Formula, Case, Functional, Remark, Result
polar orthorhombic (Pca21) Hf₀.₅Zr₀.₅O₂ with Ba on 3.12% of the cation sites and compensating vacancies on 1.56% of the O sites, "(001) film, ε_xx = ε_yy = +2%, single SQS cell (Zr₁₆Hf₁₅BaO₆₃)", r2SCAN+rVV10, -, effective coordination number of Ba 7.0; mean bond length of Ba 2.617 Å; effective coordination number of Hf 6.5; mean bond length of Hf 2.138 Å; effective coordination number of Zr 6.5; mean bond length of Zr 2.153 Å
polar orthorhombic (Pca21) ZrO2 with Ba on 3.12% of the cation sites and compensating vacancies on 1.56% of the O sites, "(111) film at +3% biaxial strain, one quasi-random Zr31BaO63 cell", r2SCAN+rVV10, -, effective coordination number of Ba 7.0; mean bond length of Ba 2.618 Å; effective coordination number of Zr 6.3; mean bond length of Zr 2.148 Å; effective coordination number of O 3.2; mean bond length of O 2.150 Å
"tetragonal P42/nmc ZrO₂ with Ba and Mo substituting 6.25% and 6.25% of the cations, respectively", "cell and ions relaxed to zero stress, single Zr₂₈Ba₂Mo₂O₆₄ SQS cell", r2SCAN+rVV10, "the tetragonal cell is distorted, and is tetragonal only on average", effective coordination number of Ba 7.9; mean bond length of Ba 2.555 Å; effective coordination number of Zr 6.5; mean bond length of Zr 2.147 Å; effective coordination number of Mo 4.1; mean bond length of Mo 1.807 Å
polar orthorhombic (Pca21) HfO2 with Ba on 3.12% of the cation sites and compensating vacancies on 1.56% of the O sites, "clamped to the polar phase's (001) plane at +2% biaxial strain, in its own lowest orientation, one quasi-random Hf31BaO63 cell", r2SCAN+rVV10, -, effective coordination number of Ba 6.8; mean bond length of Ba 2.604 Å; effective coordination number of Hf 6.5; mean bond length of Hf 2.134 Å; effective coordination number of O 3.3; mean bond length of O 2.135 Å
"HfO₂ + 6.25 at.% Ba (cation basis), orthorhombic Pbca, antipolar, with 3.12% of O sites empty to balance the dopant charge", "cell and ions relaxed to zero stress, single Hf₃₀Ba₂O₆₂ SQS cell", r2SCAN+rVV10, -, effective coordination number of Ba 7.1; mean bond length of Ba 2.623 Å; effective coordination number of Hf 6.6; mean bond length of Hf 2.126 Å; effective coordination number of O 3.3; mean bond length of O 2.126 Å
(110) superlattice composed of the perovskites SrTiO₃ and BaZrO₃, "3 and 1 cation planes in turn, stress-free, space group Pmc21", r2SCAN+rVV10, not checked against measurements, effective coordination number of Ba 11.5; largest displacement of Ba from its ideal site 0.07 Å; mean bond length of Ti 1.942 Å; shortest bond of Ti 1.823 Å; effective coordination number of Ti 5.5; largest displacement of Ti from its ideal site 0.21 Å
P21/c Hf₀.₅Zr₀.₅O₂ with 6.25% of the cations replaced by Ba and 12.5% by Ta, "cell and ions relaxed to zero stress, single Hf₁₃Zr₁₃Ta₄Ba₂O₆₄ SQS cell", r2SCAN+rVV10, the monoclinic phase is strongly distorted, effective coordination number of Ba 7.3; mean bond length of Ba 2.530 Å; effective coordination number of O 3.0; mean bond length of O 2.110 Å
polar orthorhombic (Pca21) Hf0.5Zr0.5O2 with Ba on 9.38% of the cation sites and compensating vacancies on 4.69% of the O sites, "stress-free, one quasi-random Zr15Hf14Ba3O61 cell", r2SCAN+rVV10, a more distorted form of the stress-free polar phase is lower, effective coordination number of Ba 7.1; mean bond length of Ba 2.605 Å; effective coordination number of Hf 6.4; mean bond length of Hf 2.122 Å; effective coordination number of Zr 6.3; mean bond length of Zr 2.137 Å
charge-compensated Ba-doped tetragonal Hf₀.₅Zr₀.₅O₂ (P42/nmc) with Ba on 6.25% of cation sites and vacancies on 3.12% of O sites, "cell and ions relaxed to zero stress, single Hf₁₅Zr₁₅Ba₂O₆₂ SQS cell", r2SCAN+rVV10, "the tetragonal cell is distorted, and is tetragonal only on average", effective coordination number of Ba 7.3; mean bond length of Ba 2.602 Å; effective coordination number of Hf 6.6; mean bond length of Hf 2.131 Å; effective coordination number of Zr 6.7; mean bond length of Zr 2.155 Å
polar orthorhombic (Pca21) Hf0.5Zr0.5O2 with Ba on 6.25% of the cation sites and compensating vacancies on 3.12% of the O sites, "(001) film at +2% biaxial strain, one quasi-random Hf15Zr15Ba2O62 cell", r2SCAN+rVV10, -, effective coordination number of Ba 6.9; mean bond length of Ba 2.629 Å; effective coordination number of Hf 6.4; mean bond length of Hf 2.136 Å; effective coordination number of Zr 6.2; mean bond length of Zr 2.145 Å
charge-compensated Ba-doped tetragonal ZrO₂ (P42/nmc) with Ba on 6.25% of cation sites and vacancies on 3.12% of O sites, "cell and ions relaxed to zero stress, single Zr₃₀Ba₂O₆₂ SQS cell", r2SCAN+rVV10, "the tetragonal cell is distorted, and is tetragonal only on average", effective coordination number of Ba 8.2; mean bond length of Ba 2.647 Å; effective coordination number of Zr 6.6; mean bond length of Zr 2.148 Å; effective coordination number of O 3.3; mean bond length of O 2.153 Å
charge-compensated Ba-doped tetragonal ZrO₂ (P42/nmc) with Ba on 9.38% of cation sites and vacancies on 4.69% of O sites, "cell and ions relaxed to zero stress, single Zr₂₉Ba₃O₆₁ SQS cell", r2SCAN+rVV10, "the tetragonal cell is distorted, and is tetragonal only on average", effective coordination number of Ba 7.3; mean bond length of Ba 2.608 Å; effective coordination number of Zr 6.6; mean bond length of Zr 2.150 Å; effective coordination number of O 3.3; mean bond length of O 2.157 Å
polar orthorhombic (Pca21) Hf₀.₅Zr₀.₅O₂ with Ba on 3.12% of the cation sites and compensating vacancies on 1.56% of the O sites, "cell and ions relaxed to zero stress, single Zr₁₆Hf₁₅BaO₆₃ SQS cell", r2SCAN+rVV10, -, effective coordination number of Ba 7.0; mean bond length of Ba 2.595 Å; effective coordination number of Hf 6.7; mean bond length of Hf 2.129 Å; effective coordination number of Zr 6.6; mean bond length of Zr 2.143 Å
Ba-doped monoclinic ZrO₂ (P21/c) with Ba on 6.25% of cation sites and charge-compensating vacancies on 3.12% of O sites, "epitaxial constraint: polar phase (111), biaxial strain +2%, orientation of lowest energy for this phase, 1 SQS, Zr₃₀Ba₂O₆₂", r2SCAN+rVV10, -, effective coordination number of Ba 6.3; mean bond length of Ba 2.604 Å; effective coordination number of Zr 6.5; mean bond length of Zr 2.136 Å; effective coordination number of O 3.2; mean bond length of O 2.136 Å